crystal; space group; functional; mean atomic volume [Å³/atom]
CsTlAg2Te2; P-3m1; r2SCAN+rVV10; 32.7